{"compound": "BaLaTe2", "space_group": "R-3m", "system": "+1% biaxial strain in the (0001) plane", "method": "r2SCAN+D3(BJ)", "density of states within about 0.2 eV of the Fermi energy [states/eV per atom]": 0.511, "avg. Fermi velocity vF [10⁵ m/s]": 5.225, "strain energy Es [meV atom⁻¹]": 1.320, "direction-averaged in-plane stress σip (positive for tension) [GPa]": 0.562}
{"compound": "AgPdSc2", "space_group": "P4/mmm", "method": "r2SCAN+rVV10", "density of states within about 0.2 eV of the Fermi energy [states/eV per atom]": 0.741, "avg. Fermi velocity vF [10⁵ m/s]": 5.154}
{"compound": "MgBaSi", "space_group": "P4/nmm", "method": "LAK", "density of states within about 0.2 eV of the Fermi energy [states/eV per atom]": 0.076}
{"compound": "L10 manganese aluminum", "system": "-0.8% biaxial strain in the (110) plane", "experiment": "unstrained MnAl (τ, P4/mmm): ordered moment = 1.94 μB (for Mn)", "method": "HSE03", "density of states within about 0.2 eV of the Fermi energy [states/eV per atom]": 0.387, "spin polarization ratio near the Fermi energy [%]": -49.10, "largest atomic spin magnetic moment [μB]": 3.903}
{"compound": "RbF2", "space_group": "I4/mmm", "system": "+3% uniaxial strain along [100]", "method": "MS-PBEl", "density of states within about 0.2 eV of the Fermi energy [states/eV per atom]": 1.681, "avg. Fermi velocity vF [10⁵ m/s]": 0.657}
{"compound": "InAl3AsBi3", "space_group": "R3m", "system": "on the lattice of InAl3AsSb3", "method": "rMS-RPBEl", "density of states within about 0.2 eV of the Fermi energy [states/eV per atom]": 0.048}
{"compound": "PdZrMg2", "space_group": "P4/mmm", "method": "mBEEF", "density of states within about 0.2 eV of the Fermi energy [states/eV per atom]": 0.901}
{"compound": "AgNiY2", "space_group": "Amm2", "system": "+2.25% shear strain between [001] and [100]", "method": "HSE", "density of states within about 0.2 eV of the Fermi energy [states/eV per atom]": 0.522, "avg. Fermi velocity vF [10⁵ m/s]": 4.940, "strain energy Es [meV atom⁻¹]": 0.964, "shearing stress (τ) [GPa]": 0.592}
{"compound": "BeP", "space_group": "C2/m", "method": "GGA-PBEsol", "density of states within about 0.2 eV of the Fermi energy [states/eV per atom]": 0.146}
{"compound": "LuAl", "space_group": "Pm-3m", "system": "+0.8% uniaxial strain along [001]", "method": "optB86b-vdW", "density of states within about 0.2 eV of the Fermi energy [states/eV per atom]": 0.412, "avg. Fermi velocity vF [10⁵ m/s]": 6.368, "strain energy Es [meV atom⁻¹]": 0.065, "uniaxial tensile stress (negative in compression) [GPa]": 0.231}
{"compound": "NiCu2Pt", "space_group": "P4/mmm", "system": "on the lattice of NiCu2In", "method": "DFT-LDA", "density of states within about 0.2 eV of the Fermi energy [states/eV per atom]": 1.292, "avg. Fermi velocity vF [10⁵ m/s]": 2.654, "largest atomic spin magnetic moment [μB]": 0.000}
{"compound": "Y2SbO2", "space_group": "I4/mmm", "system": "on the lattice of Y2BiO2", "method": "GGA-PBEsol", "density of states within about 0.2 eV of the Fermi energy [states/eV per atom]": 0.133}
{"compound": "In3MgBa2", "space_group": "Cm", "system": "at 0.5 GPa", "method": "optB88-vdW", "density of states within about 0.2 eV of the Fermi energy [states/eV per atom]": 0.570}
{"compound": "TiTaCN", "space_group": "Pmn21", "method": "revTPSS", "density of states within about 0.2 eV of the Fermi energy [states/eV per atom]": 0.281}
{"compound": "InPd7", "space_group": "I4/mmm", "method": "vdW-DF-C09", "density of states within about 0.2 eV of the Fermi energy [states/eV per atom]": 1.275}
{"compound": "HfNbRuZn", "space_group": "I4/mmm", "system": "+3.38% shear strain between [001] and [110]", "method": "WC", "density of states within about 0.2 eV of the Fermi energy [states/eV per atom]": 0.803}
{"compound": "Zr3S5Te", "space_group": "P3m1", "system": "+3% uniaxial strain along [11-20], other dimensions held", "method": "HSE06+D3(BJ)", "density of states within about 0.2 eV of the Fermi energy [states/eV per atom]": 0.139, "strain energy Es [meV atom⁻¹]": 8.200, "uniaxial tensile stress (negative in compression) [GPa]": 3.752}
{"compound": "1T-TiSe2", "space_group": "P-3m1", "system": "+2.4% uniaxial strain along [1-100], other dimensions held", "method": "vdW-DF3-opt1", "density of states within about 0.2 eV of the Fermi energy [states/eV per atom]": 0.333, "avg. Fermi velocity vF [10⁵ m/s]": 3.556, "strain energy Es [meV atom⁻¹]": 4.031, "uniaxial tensile stress (negative in compression) [GPa]": 2.702}
{"compound": "MoHfB4", "space_group": "P6/mmm", "method": "TM", "density of states within about 0.2 eV of the Fermi energy [states/eV per atom]": 0.368}
{"compound": "ZnSrSi", "space_group": "P63/mmc", "method": "HSE12s", "density of states within about 0.2 eV of the Fermi energy [states/eV per atom]": 0.118}
{"compound": "Nb2Si", "space_group": "I4/mcm", "system": "on the lattice of Mo2Si", "method": "DFT-LDA", "density of states within about 0.2 eV of the Fermi energy [states/eV per atom]": 0.694}
{"compound": "MoV3", "space_group": "Fm-3m", "method": "GGA-PBEsol", "density of states within about 0.2 eV of the Fermi energy [states/eV per atom]": 1.395, "avg. Fermi velocity vF [10⁵ m/s]": 4.257, "directionally averaged bare plasma frequency [eV]": 7.973, "ρ0λ averaged over transport directions [10⁻¹⁶ Ω m²]": 4.128}
{"compound": "RhPtW", "space_group": "I4mm", "method": "HSE", "density of states within about 0.2 eV of the Fermi energy [states/eV per atom]": 0.538, "avg. Fermi velocity vF [10⁵ m/s]": 6.629}
{"compound": "GaInY", "space_group": "P3m1", "method": "GGA-PBEsol", "density of states within about 0.2 eV of the Fermi energy [states/eV per atom]": 0.401, "avg. Fermi velocity vF [10⁵ m/s]": 6.331, "G_VRH [GPa]": 34.17, "VRH-averaged elastic modulus E [GPa]": 87.15, "elastic constant C11 [GPa]": 131.6, "elastic constant C12 [GPa]": 45.27}
{"compound": "CuAuBa2", "space_group": "Fm-3m", "method": "LDA (VWN)", "density of states within about 0.2 eV of the Fermi energy [states/eV per atom]": 0.941}
{"compound": "WVTiN3", "space_group": "P-6", "method": "GGA-PBEsol", "density of states within about 0.2 eV of the Fermi energy [states/eV per atom]": 0.090, "G_VRH [GPa]": 267.8, "VRH-averaged elastic modulus E [GPa]": 640.7, "elastic constant C11 [GPa]": 660.9, "elastic constant C12 [GPa]": 189.7, "elastic constant C13 [GPa]": 143.2}
{"compound": "tantalum nitride", "space_group": "P-62m", "system": "+1.6% biaxial strain in the (0001) plane", "method": "r²SCAN", "density of states within about 0.2 eV of the Fermi energy [states/eV per atom]": 0.089, "direction-averaged in-plane stress σip (positive for tension) [GPa]": 10.88}
{"compound": "Cu2PdNi5", "space_group": "I4/mmm", "method": "PBEsol+SOC", "density of states within about 0.2 eV of the Fermi energy [states/eV per atom]": 1.151, "largest atomic spin magnetic moment [μB]": 0.572, "max. abs. orbital moment on a single atom [μB]": 0.060}
{"compound": "CuCdSb2", "space_group": "Amm2", "method": "DFT-LDA", "density of states within about 0.2 eV of the Fermi energy [states/eV per atom]": 0.345, "avg. Fermi velocity vF [10⁵ m/s]": 9.613}
{"compound": "TaYGe", "space_group": "P4/nmm", "method": "DFT-LDA", "remark": "doubtful: the average over energy may be far from the value at the Fermi level itself, and can even change the other way", "density of states within about 0.2 eV of the Fermi energy [states/eV per atom]": 1.000}
{"compound": "AlAg2", "space_group": "Cm", "method": "r2SCAN+D4", "density of states within about 0.2 eV of the Fermi energy [states/eV per atom]": 0.264}
{"compound": "Ta2Y2GeSi", "space_group": "P4mm", "method": "AM05", "density of states within about 0.2 eV of the Fermi energy [states/eV per atom]": 0.980}